DFT results

ωB97M-V//ωB97X-D3(BJ) run on gaseous ZnH(vinyl), name: hydrido(vinyl)zinc (remark: not checked against measurements; more diffuse functions might bind the anion more; the ion is at best metastable) finished: adiabatic electron affinity (AEA) = -0.40 eV, anion vertical detachment energy = 0.16 eV
PBE0-D3(BJ)//ωB97X-D3(BJ) run on gaseous CH3Cl, name: chloromethane (remark: not checked against measurements) finished: adiabatic electron affinity (anion is a weakly bound complex of fragments) = 0.15 eV, anion VDE (anion is a weakly bound complex of fragments) = 3.70 eV
ωB97M-V//ωB97X-D3(BJ) run on gaseous NiI, name: nickel monoiodide (remark: not checked against measurements; the double hybrid and the other functionals disagree; a ground state's spin is unsure) finished: adiabatic electron affinity (AEA) = 1.36 eV
PBE0-D3(BJ)//ωB97X-D3(BJ) run on gaseous HfCp2(OMe)2, name: bis(cyclopentadienyl)dimethoxohafnium (remark: not checked against measurements; more diffuse functions might bind the anion more; the ion is at best metastable) finished: adiabatic electron affinity (AEA) = -0.33 eV, anion vertical detachment energy = 0.21 eV
ωB97M-V//ωB97X-D3(BJ) run on gaseous SiEtF3, name: ethyltrifluorosilane (remark: the ion is at best metastable; a dipole-bound anion wouldn't show in this basis) finished: adiabatic electron affinity (AEA) = -0.93 eV
PBE0-D3(BJ)//ωB97X-D3(BJ) run on gaseous Ir(dmae)2, name: bis(2-dimethylaminoethoxo)iridium (remark: not checked against measurements; more diffuse functions might bind the anion more; the ion is at best metastable) finished: adiabatic electron affinity (AEA) = -0.16 eV, anion vertical detachment energy = 0.12 eV
ωB97M-V//ωB97X-D3(BJ) run on gaseous ZnEt(NHtBu), name: (tert-butylamido)(ethyl)zinc (remark: not checked against measurements; the ion is at best metastable) finished: adiabatic electron affinity (AEA) = -0.34 eV, anion vertical detachment energy = 0.36 eV
ωB97M-V//ωB97X-D3(BJ) run on gaseous HCOF, name: formyl fluoride (remark: not checked against measurements; the ion is at best metastable) finished: adiabatic electron affinity (AEA) = -0.61 eV, anion vertical detachment energy = 0.74 eV